First-principles data

Task: estimate the r2SCAN+rVV10 result for trigonal CaCd2As2(10-11) deposited on cubic PbS(100).
Answer: work of separation per unit area 0.741 J/m^2, smallest cross-interface atomic separation 2.64 Å and dipole potential step across the interface 0.234 eV

Q: What does r2SCAN+rVV10 with HSE06 band edges give for C2/c LiTa3O8(010) on R-3c Al2O3(01-12)?
A: The barrier height for holes going from LiTa3O8 to Al2O3 is -0.832 eV and the barrier height for electrons going from Al2O3 to LiTa3O8 is -4.12 eV.

Q: What does r2SCAN+rVV10 give for Sr2AlSbO6 (space group Fm-3m)?
A: The work of adhesion to Ag(001) (r2SCAN+rVV10) is 1.20 J/m^2 and the r2SCAN+rVV10 wetting ratio with Ag(001) is 0.47.

Task: estimate the r2SCAN with HSE06 band edges result for ScAs on a Ga2AsSb(001) substrate (remark: this method failed a lab check: a barrier's change between two contacts on one III–V crystal; this method failed a lab check: a barrier's change between two nitrides or other such compounds on Si or Ge).
Answer: n-SBH 0.00576 eV and p-SBH 0.406 eV

Q: What does r2SCAN+rVV10 give for Fd-3m Ge(110) on I41/amd Mg2NF(001), fit 3?
A: The work of separation per unit area is 0.743 J/m^2, the smallest cross-interface atomic separation is 2.04 Å and the dipole potential step across the interface is 1.91 eV.

Task: estimate the r2SCAN+rVV10 with HSE06 band edges result for Pnma PtSi(101) on P63/mmc InSe(0001) (remark: this method failed a lab check: a barrier's change between two metals on one substrate).
Answer: n-SBH 0.128 eV and p-SBH 0.994 eV

Task: estimate the r2SCAN+rVV10 result for Fm-3m ZrN(100) on Fm-3m RbCl(100), fit 2 (remark: this method failed a lab check: work of separation).
Answer: work of separation per unit area 0.358 J/m^2

Task: estimate the r2SCAN+rVV10 with HSE06 band edges result for a trigonal BaMg2Bi2(0001)/rhombohedral Al2O3(0001) junction.
Answer: barrier height for holes going from BaMg2Bi2 to Al2O3 4.95 eV and barrier height for electrons going from Al2O3 to BaMg2Bi2 -2.67 eV

Task: estimate the r2SCAN+rVV10 with HSE06 band edges result for a cubic MgS(100)/perovskite YCrO3(100) junction, coincidence cell 3.
Answer: barrier height for holes going from MgS to YCrO3 0.965 eV and barrier height for electrons going from YCrO3 to MgS 0.367 eV

Task: estimate the r2SCAN+rVV10 result for rhombohedral RbDyS2(10-14) deposited on trigonal BaMg2As2(0001).
Answer: work of separation per unit area 0.760 J/m^2, smallest cross-interface atomic separation 2.50 Å and dipole potential step across the interface -0.621 eV

Task: estimate the r2SCAN+rVV10 with HSE06 band edges result for PtSeS on GaSe (remark: this method failed a lab check: barrier for holes).
Answer: barrier height for holes going from GaSe to PtSeS 0.305 eV

Task: estimate the r²SCAN result for PtGe on Si(111).
Answer: interfacial energy 0.0775 J/m^2

Q: What does r2SCAN+rVV10 give for hexagonal NbSi2(10-10) deposited on tetragonal MnF2(100)?
A: The smallest cross-interface atomic separation is 1.81 Å and the dipole potential step across the interface is -1.23 eV.

Q: What does r2SCAN+rVV10 give for a vertical PbI2/PtSe2 heterostructure of monolayers?
A: The E_bind is 10.9 meV Å⁻², the vertical distance between the layers is 3.61 Å and the interlayer dipole step is -0.102 eV.

Task: estimate the r2SCAN+rVV10 result for hexagonal LiPd(10-11) deposited on MAX-phase Ti2AlN(0001).
Answer: work of separation per unit area 3.49 J/m^2, smallest cross-interface atomic separation 2.46 Å and work function difference (LiPd minus Ti2AlN) -1.17 eV

Task: estimate the r²SCAN result for Lu3Pd2In3 (space group P-62m).
Answer: weight gain in the first step of magnesium uptake 2.8 %